Formula	Symmetry	Case	Theory	Remark	Result
Rb2PdH6	Fm-3m	-0.5% biaxial strain in the (001) plane	r2SCAN meta-GGA	-	energy relative to the unstrained structure 0.070 meV atom⁻¹; average in-plane stress (tensile positive) -0.133 GPa
Ag9InSn2	P-6m2	+3% biaxial strain in the (0001) plane	DFT (PBEsol)	doubtful	energy relative to the unstrained structure 14.21 meV atom⁻¹
VPd3	P63/mmc	+1.5% biaxial strain in the (0001) plane, other dimensions held	MEAM (force field)	-	energy relative to the unstrained structure 9.581 meV atom⁻¹; average in-plane stress (tensile positive) 6.733 GPa
Ca₂GeS₄	P2₁/m, No. 11	+2.4% uniaxial strain along [001]	r2SCAN meta-GGA	-	energy relative to the unstrained structure 2.654 meV atom⁻¹; σ_uniaxial (tensile > 0) 1.622 GPa
CuTi₂Sb₃	P-4m2, No. 115	+1.8% shear strain between [100] and [001]	PET-OMAD-S (machine-learned potential)	-	energy relative to the unstrained structure 0.990 meV atom⁻¹; shear stress σ_s 0.885 GPa
In3Al2Sb3As2	Cm	-1% biaxial strain in the (001) plane	r2SCAN meta-GGA	-	energy relative to the unstrained structure 1.788 meV atom⁻¹; average in-plane stress (tensile positive) -0.963 GPa
Y2Co4Si3P	P4mm	+2% uniaxial strain along [110]	PET-OMat-S (machine-learned potential)	-	energy relative to the unstrained structure 3.626 meV atom⁻¹; σ_uniaxial (tensile > 0) 3.841 GPa
C4H20Cl6Ir2O6	P-1	+0.8% biaxial strain in the (001) plane	SevenNet-0+D3(BJ) (machine-learned potential)	-	energy relative to the unstrained structure 0.127 meV atom⁻¹; average in-plane stress (tensile positive) 0.234 GPa
4H-gallium(II) selenide	-	-1.2% uniaxial strain along [1-100]	PET-OMAD-S+D3(BJ) (machine-learned potential)	-	energy relative to the unstrained structure 0.872 meV atom⁻¹; σ_uniaxial (tensile > 0) -1.063 GPa
α-WB	I41/amd	+1.5% uniaxial strain along [100]	CHGNet 0.3.0 (machine-learned potential)	-	energy relative to the unstrained structure -0.273 meV atom⁻¹; σ_uniaxial (tensile > 0) -0.114 GPa
CoNiAgCu	Pmm2, No. 25	+1% uniaxial strain along [001]	MACE-MPA-0 (machine-learned potential)	-	energy relative to the unstrained structure 0.572 meV atom⁻¹; σ_uniaxial (tensile > 0) 1.367 GPa
tin(II) sulfide	P2₁/m, No. 11	-1.5% biaxial strain in the (010) plane	PET-MAD-S 1.6 (machine-learned potential)	-	energy relative to the unstrained structure 1.575 meV atom⁻¹; average in-plane stress (tensile positive) -0.716 GPa
NaBaTiBiO₆	F-43m, No. 216	+1% biaxial strain in the (001) plane, other dimensions held	SevenNet-0+D3(BJ) (machine-learned potential)	-	energy relative to the unstrained structure 2.684 meV atom⁻¹; average in-plane stress (tensile positive) 3.068 GPa
NaAuC₂	P4/mmm, No. 123	+2% biaxial strain in the (001) plane, other dimensions held	DFT (PBEsol)	-	energy relative to the unstrained structure 1.948 meV atom⁻¹; average in-plane stress (tensile positive) 0.959 GPa
cubic perovskite strontium metasilicate	-	-1% biaxial strain in the (001) plane	DFT-LDA	-	energy relative to the unstrained structure 2.483 meV atom⁻¹; average in-plane stress (tensile positive) -4.187 GPa
Ta₄FeP	P4/mcc, No. 124	+2.4% biaxial strain in the (001) plane	SevenNet-l3i5 (machine-learned potential)	-	energy relative to the unstrained structure 10.50 meV atom⁻¹; average in-plane stress (tensile positive) 4.606 GPa